At the r2SCAN level, Mn2BiSb (manganese bismuth antimonide) [P63/mmc, #194] shows a density ρ of 7.78 g cm⁻³, a decomposition energy (negative if stable) of 50 meV atom⁻¹, a crystal binding energy relative to isolated atoms of 2.91 eV atom⁻¹ and a DOS(EF) of 0.28 per eV per atom.

According to r2SCAN+U, FFeH2O2 [Cc, #9] has a density ρ of 3.59 g cm⁻³ and a decomposition energy (negative if stable) of -5 meV atom⁻¹.

According to r2SCAN+rVV10, B5PS2Se2 [P3m1, #156] has a density ρ of 3.57 g cm⁻³ and a decomposition energy (negative if stable) of 49 meV atom⁻¹.

According to PBE, chromium selenide bromide [I41md, #109] has a density ρ of 4.86 g cm⁻³ and a crystal binding energy relative to isolated atoms of 3.35 eV atom⁻¹.

At the PBE level, ErNi2B2 [C2/c] (no spin) shows a density ρ of 8.48 g cm⁻³ and a DOS(EF) of 0.50 per eV per atom.

At the r2SCAN+rVV10 level, Ni3ReO6 [R3] shows a density ρ of 7.68 g cm⁻³, a crystal binding energy relative to isolated atoms of 5.37 eV atom⁻¹ and a DOS(EF) of 0.374 per eV per atom.

At the r2SCAN level, Cr4GeS8 [F-43m] shows a density ρ of 3.63 g cm⁻³, a decomposition energy (negative if stable) of 20 meV atom⁻¹ and a crystal binding energy relative to isolated atoms of 4.06 eV atom⁻¹.

At the r2SCAN level, Cs4O7P2 [R3m, #160] shows a density ρ of 4.06 g cm⁻³, a decomposition energy (negative if stable) of 64 meV atom⁻¹ and a crystal binding energy relative to isolated atoms of 4.61 eV atom⁻¹.

Measurements on TlNO3 (Pnma) find a density of 5.55 g/cm³ (288 to 298 K). At the r2SCAN level, thallium mononitrate [Pmmn, #59] shows a density ρ of 5.82 g cm⁻³, a decomposition energy (negative if stable) of 9 meV atom⁻¹ and a crystal binding energy relative to isolated atoms of 3.66 eV atom⁻¹.

At the r2SCAN level, LaGa2H (lanthanum gallium hydride) [P-6m2, #187] shows a density ρ of 6.51 g cm⁻³, a crystal binding energy relative to isolated atoms of 3.68 eV atom⁻¹ and a DOS(EF) of 0.058 per eV per atom.

At the r2SCAN level, Li2TiCl5 [P2/m] shows a density ρ of 2.37 g cm⁻³, a decomposition energy (negative if stable) of 43 meV atom⁻¹ and a crystal binding energy relative to isolated atoms of 3.74 eV atom⁻¹.

According to r2SCAN+D4, LaAc3Te6 (lanthanum actinium telluride) [R-3c, #167] has a density ρ of 7.18 g cm⁻³.